Computed values

ZrWCr (space group Imma) | DFT (r2SCAN) | bulk modulus 157 GPa